| formula | symmetry | theory | theoretical smallest direct gap [eV] | hole mass (harmonic mean over directions) [m_e] |
|---|---|---|---|---|
| Lu2ScBiO6 | R3 | HSE06 | 4.160 | 9.160 |